First-principles data

formula  space group  functional  calculated VBM–CBM gap [eV]
Nb3Sc2Si4  P41212  DFT (r2SCAN)  0.00